Calculated properties

monoclinic zirconium dioxide [P2$_1$/c], H$_{\mathrm{i}}$-Sc$_{\mathrm{Zr}}$, charge +1, spin 1/2, about C1 symmetry, nucleus: O with 1 H at 1.85 Å, 2 Zr at 2.07 to 2.20 Å and 1 Sc at 2.11 Å, 2.68 Å from the atom with the most spin by r²SCAN on HSE06 geometries (remark: a lower, rearranged state exists) => ¹⁷O quadrupole coupling constant -1.55 MHz, N↑ − N↓ in the atom's Voronoi cell 0.104 electrons
excess Mo atom in non-crystalline GeS$_2$, Fermi level at mid-gap by r2SCAN (remark: not checked against measurements; a learned potential made the glass; no lower charge was tried; the guest binds to a flaw of the glass in some cells) => equilibrium charge state 0.00 e
reaction Rh(MeCp)(chd)* → Rh(MeCp)* + chd* on Rh(211) precovered with 7.9 NH per nm², 1.78 nm² cell, chd: 1,3-cyclohexadiene by RPBE//rev-vdW-DF2 (remark: DFT didn't follow the whole path; it binds differently on the clean surface; the clean surface's value is doubtful) => transition-state energy relative to that on the clean surface, both referenced to the gas phase 2.82 eV
Ti(CH3)Cl3 adsorbed on Al-terminated Al3Ti(110) precovered with 3.6 CH3CH(CH2)CH3 per nm², 1.4 nm² cell by RPBE//rev-vdW-DF2 (remark: the same calculation in rev-vdW-DF2 missed its lab check on clean surfaces; it binds differently on the clean surface) => adsorption energy relative to that on the clean surface (positive = destabilized) 1.23 eV
triply charged cation [Ir(C$_3$H$_4$N$_2$)(H$_2$O)$_5$]³⁺ in water, octahedral, singlet, ligand bound by 1 ring N, protonated at ring N; ligand, in any protonation state: imidazole by B3LYP-D4/C-PCM with no outer waters => Ir-N(ring) coordination bond length 2.016 Å, d$_{min}$(Ir–OH2) 2.061 Å, longest Ir–OH2 bond length 2.108 Å
HfO2 [Pca21], C on O's site next to Mg on Hf's site, charge +1, at a 3-fold site of O, C1 symmetry, local vibrational mode: the 2nd highest of 2, an asymmetric O-C-O stretch by HSE06 at r²SCAN's lattice (remark: its lab check passed, but had no case like this) => harmonic wavenumber ν̃ 955 cm⁻¹
β-Si3N4 [P63/m], Hf on Si's site next to a vacancy of N, on the N site with 3 Si neighbours at a mean 1.73 Å, net spin 0 μB at charge +3 and 1 μB at charge +2, in a metastable form at charge +2 by r2SCAN (remark: one charge is never the lowest (negative U); one vibration describes it poorly; one charge would lose its carrier to a band; such values missed their lab check) => accepting-mode phonon energy ħΩ for charge state +3, along the +3/+2 configuration coordinate 26 meV, Huang–Rhys factor in charge state +2, starting from the geometry of charge state +3 44, accepting-mode phonon energy ħΩ for charge state +2, along the +3/+2 configuration coordinate 38 meV, emission FWHM at 0 K for electron capture in charge state +3 0.49 eV
dissociation of adsorbed CH$_3$CH$_2$OH into adsorbed CH$_3$CH$_2$O and H on CO-precovered Mo(110) (10.7 CO per nm²), 1.12 nm² cell by harmonic transition-state theory on rev-vdW-DF2 (remark: this method missed its lab check on clean surfaces' barriers; any barrier to entering the layer is left out) => base-10 logarithm of the reaction probability per incident gas molecule at 300 °C, if not blocked by the layer -3.9
h-boron nitride [P6$_3$/mmc], V$_{\mathrm{N}}$-Si$_{\mathrm{B}}$, at the measured lattice, charge -1, spin 1/2, about C2 symmetry, nucleus: Si with 2 N at 1.85 to 1.86 Å and 2 B at 1.96 to 1.97 Å, part of the defect and with the most spin by PBEsol on HSE06 geometries => N↑ − N↓ in the atom's Voronoi cell 0.323 electrons
GaAl7N8 [Cm], Sr on Ga's site, an ordered alloy by r2SCAN => N$_{unpaired}$ (q = 0) 1, N$_{unpaired}$ (q = -1) 0.0
RuTi [Pm$\bar{3}$m], K$_{\mathrm{Ru}}$ defect, rich limits set by the pure elements or spontaneous vacancies, ignoring other compounds by r2SCAN (remark: not checked against measurements) => K impurity formation energy in the Ru-rich limit, referenced to bulk K 7.91 eV, K impurity formation energy in the Ti-rich limit, referenced to bulk K 6.22 eV
α-cristobalite SiO2(101) with 4.9 single silanols per nm², band of the Hf-O stretch of O bonded to Hf and Mg (mixed with the Mg-O stretch of O bonded to Hf and Mg; one mode per cell) at the reacting site after the step Mg-O-H* + HfCl4 → Mg-O-HfCl3* + HCl (earlier: MgCp2 binds at O-H and loses Cp as CpH, then H2O replaces the grafted group's Cp with OH, releasing CpH), 1.6 nm² cell by PBEsol (remark: not checked against measurements; the product may have lower forms; rough, from few k-points) => absolute IR intensity A per cell (E ∥ surface, both directions summed) 450 km/mol
amorphous InGaZnO$_4$ with 6.9 OH/nm², reaction O-BCl2* + H2O → O-BCl(OH)* + HCl (co-reactant's ligand exchange; following O-H* + BCl3 → O-BCl2* + HCl; the grafted B is bonded to one O and one OH of the surface), 1.16 nm² cell by RPBE//r²SCAN+rVV10 (remark: r2SCAN+rVV10 missed its lab check on barriers; one patch of a glass that a learned potential made; the barrier may be largely the molecule's release from another site; the saddle covers only part of the step; the saddle may be that of another motion; the starting surface has a lower form) => activation barrier, largest rise from a minimum to a saddle 0.56 eV, energy of the transition state above the separated reactants 0.21 eV
rutile GeO2 [P42/mnm], Zn on Ge's site, charge 0, spin 1, about Cs symmetry, nucleus: O with 3 Ge at 1.89 to 1.90 Å, 2.63 Å from the atom with the most spin, mean of 2 alike by PBEsol on HSE06 geometries (remark: another electronic state than HSE06's) => ¹⁷O A$_{iso}$ 0.23 MHz, anisotropic ¹⁷O hyperfine coupling constant b (A∥ = a + 2b) -3.07 MHz, ¹⁷O quadrupole coupling constant 6.98 MHz, N↑ − N↓ in the atom's Voronoi cell 0.035 electrons
Si$_2$H$_6$* + Br* → SiH$_3$SiH$_2$* + HBr* on Si-terminated Mo$_3$Si(110) with a Br precoverage of 7.4 per nm², 1.35 nm² cell by optB88-vdW//rev-vdW-DF2 (remark: the same calculation in rev-vdW-DF2 missed its lab check on clean surfaces' barriers; the layer rearranges into a higher form than its reference, and a lower one may exist; an adsorbed state may be short-lived; the barrier may be too low, as DFT didn't follow the whole path) => reverse barrier height, E$_b$,rev, from products at infinite separation on the surface 1.09 eV
3C-SiC [F-43m], Ga on C's site, charge +1, 2 unpaired electrons, no free-carrier scattering, 1e20 defects/cm³ by r²SCAN + T-matrix and Boltzmann transport (remark: this method missed its lab check on dopants that give free carriers; the defect's scattering is probably a little low; leaves out scattering by the defect's spin or reorientation; may not be converged in the phonon mesh; rough, as its electronic state depends on the k-points) => phonon thermal conductivity degradation (T = 300 K) 67 %, thermal resistivity increment ΔW (300 K) 4.1 m K/kW